First-principles data

crystal & symmetry & case & functional & remark & result \\
\hline
interstitial F in amorphous InGaZnO4 & - & at a site where it rests at charge -1 as a fluoride ion, with F bonded to Zn at 1.96 Å, In at 2.11 Å, Zn at 2.38 Å, Fermi level at the conduction band minimum, against ½F2 & DD-PBE0 & a learned potential made the glass; not checked against measurements; one site in one model & E$_{form}$, charge state -1 -3.42 eV \\
a-SiO$_{2}$ with a surface OH coverage of 4.1 per nm² & - & reaction O-H* + MoO2Cl2 → O-MoO2Cl* + HCl at a full inhibitor layer of trimethoxy(propyl)silane (bound by Si(nPr)(OMe)3 + H* → SiC5H13O2* + CH4O; 2.8 per nm²), less one molecule per cell,, surface cell area 1.45 nm², p = 10 Pa & transition-state theory on rev-vdW-DF2//r2SCAN+rVV10 & not checked against measurements; one patch of a glass that a learned potential made; the slab has a lower form; with estimated vibrations & Arrhenius activation energy E$_{a}$ with the adsorbed state as initial state, T = 400 °C 0.88 eV; log10 k$_{fwd}$ (k$_{fwd}$ in s⁻¹, adsorbed reactant) at 400 °C 6.6; common logarithm of the rate coefficient for the reverse process (per second) at 400 °C 7.7; Arrhenius activation energy for desorption of the gaseous product at 400 °C 0.35 eV; log10 of the rate coefficient for desorption of the gaseous product in s⁻¹ at 400 °C 12.7; log10 of the reaction probability per impingement at T = 400 °C -6.1 \\
dissociative ionization of gaseous MnO$_{2}$Cl by electron impact to give rearranged MnOCl⁺, neutral O and 2 outgoing electrons & - & - & ωB97M-V//ωB97X-D3(BJ) & not checked against measurements; unsure, as CCSD(T) disagrees; a ground state's spin is unsure & thermochemical threshold at 0 K 13.00 eV \\
polar o-HfO$_{2}$ with 6.25% of the cations replaced by Te & - & relaxed lattice parameters and positions (zero stress), one Hf$_{30}$Te$_{2}$O$_{64}$ SQS, no configurational averaging & r2SCAN+rVV10 & - & density 10.290 g/cm³; ω$_{eff}$ of the polar phonons 304 cm⁻¹ \\
Si-Si bond cleavage in SiH(OSiH$_{3}$)$_{2}$-SiH$_{3}$ (a cluster model of the native oxide on silicon) by OH⁻ in aqueous solution & - & 3 additional explicit H₂O, etchant at 1 mol L⁻¹, associative reaction path & r2SCAN-D4/SMD//B3LYP-D4 & this method missed its lab check; the change with temperature is unreliable; rough, as its top isn't a saddle & log₁₀(k$_{TST}$/s⁻¹) per bond (80 °C, [etchant] = 1 M) 5.4 \\
the reaction Al(C2H5)F* → Al(C2H5)* + F* on Al-terminated Al3Ta(110) & - & - & r2SCAN+rVV10//rev-vdW-DF2 & the same calculation in rev-vdW-DF2 missed its lab check; the top lies below the separated reactants or products & transition-state energy relative to the adsorbed reactant 0.67 eV \\
bare W(110) & - & reaction HfCl4 → HfCl3* + Cl* at a full inhibitor layer of benzotriazole (bound by benzotriazole → C6H5N3*; 2.0 per nm²), less one molecule per cell,, 1.48 nm² cell & optB88-vdW//r2SCAN+rVV10 & not checked against measurements & ΔE$_{TS}$ (vs. separated reactants) -2.45 eV; activation barrier relative to the adsorbed state 0.45 eV; change in transition-state energy due to the inhibitor (inhibited − uninhibited, most favorable site on each) 0.00 eV; adsorbed-product state energy with respect to the isolated reactants -2.45 eV \\
uncovered Cu(111) compared with a SiOCH surrogate, methylated amorphous SiO$_{2}$ carrying 2.8 Si-bound CH$_{3}$ and 1.4 OH per nm² & - & initial uptake of bis(ethylcyclopentadienyl)ruthenium after the inhibitor 3-hexyne (100 Pa; a full layer wherever it stays), 10 Pa precursor partial pressure & transition-state theory on rev-vdW-DF2//r2SCAN+rVV10 (no better than guessing on published processes) & this method missed its lab check on sticking probabilities; first steps on ideal surfaces, not a film's selectivity; one patch of a glass that a learned potential made; the limits are for a further step that takes 1 s or no time; the slab may have a lower form; this approach missed its lab check on selectivity; uptake on Cu(111) is rough; uptake on SiOCH may be too high & log10 uptake-rate ratio, Cu(111) over SiOCH, at 150 °C (lower bound) 12.1; log10 uptake-rate ratio, Cu(111) over SiOCH, at 350 °C (lower bound) 8.9; upper end of the range of log10(rate on Cu(111) / rate on SiOCH) for uptake at 150 °C 17.2; upper end of the range of log10(rate on Cu(111) / rate on SiOCH) for uptake at 350 °C 10.4 \\
gaseous ClO2 & - & name: chlorine dioxide & binary-encounter-Bethe (BEB) theory on Hartree-Fock orbitals with an ωB97M-V threshold & not checked against measurements; its ionization threshold is unsure & maximum total electron ionization cross section σ$_{max}$ 5.09 Å²; energy of the electron-impact ionisation cross-section maximum 98 eV \\
5-layer stack of BN in Ab Ba Ac Ca Ac stacking & - & stacking listed bottom to top, anions in uppercase & LDA & not checked against measurements & lattice parameter fixed to that of the isolated monolayer 2.489 Å; electrostatic potential step Δφ across the slab (vacuum above minus below) 150.5 mV; OOP 2D polarization (positive when pointing up) 1.333 pC/m \\
dissociation step *cyclo[CH(SiI$_{3}$)CHCHCHCH] → *C5H5 + *SiI$_{3}$ on TiSi$_{2}$(021) (C49 phase, Si-terminated, axes a < c < b) & - & - & optB88-vdW//rev-vdW-DF2 & the same calculation in rev-vdW-DF2 missed its lab check & transition-state energy relative to the adsorbed reactant 0.99 eV; apparent activation energy relative to the gas-phase reactant -0.43 eV \\
product complex for the gas-phase ligand-exchange reaction SiH$_{2}$I$_{2}$ + Al(CH$_{3}$)$_{3}$ → SiH$_{2}$ICH$_{3}$ + Al(CH$_{3}$)$_{2}$I & - & singlet state & PBE0-D3(BJ)//ωB97X-D3(BJ) & not checked against measurements & relative enthalpy at 298 K (vs. separated reactants) -133.6 kJ/mol \\
bixbyite indium oxide & Ia$\bar{3}$ & defect pair of N incorporated on the O sublattice and H in an interstitial position, charge +1, spin 1/2, about C1 symmetry, nucleus: In with 5 O at 2.15 to 2.23 Å and 1 N at 2.19 Å, 2.19 Å from the atom with the most spin & HSE06 & this charge is never the stable one & net spin within the atom's Voronoi cell -0.006 electrons; local s-channel spin population (PAW-sphere projection) -0.006 electrons; PAW-sphere p spin population of the atom -0.005 electrons; d-orbital spin population in the atom's PAW sphere 0.001 electrons \\
nitrogen substituting for oxygen in amorphous gallium zinc oxide with Ga:Zn = 5:1 & - & on a threefold-coordinated O site with Ga neighbors at 1.82, 1.84 and 1.95 Å in the pristine host & HISS & a learned potential made the glass; not checked against measurements, and a related check on crystals missed; a single hole may be bound too weakly; one site in one model; may include the glass's own relaxation; includes a lasting rearrangement of the glass & correlation energy U including structural relaxation -0.43 eV \\
NiLa & Cmcm & geometry optimized at the r²SCAN level, axis convention a < c < b & LAK & - & ballistic conductance per unit area across the (111) plane 0.705 ×10¹⁵ S/m² \\
bare silicon (001) surface with a 2×1 reconstruction & - & band of the antisymmetric Si-H stretch of SiH2 bonded to two Ge (one mode per cell) at the reacting site after the step SiH2(g) → SiH2* (at the two atoms of one dimer (bare Ge and bare Ge)), in-plane cell area of 2.4 nm² & r2SCAN+rVV10 & not checked against measurements; this method's intensities are noisy on Si and Ge, and weak ones by twofold or more; the product may have lower forms & per-cell infrared absorption intensity for light polarized normal to the surface 0.3 km/mol \\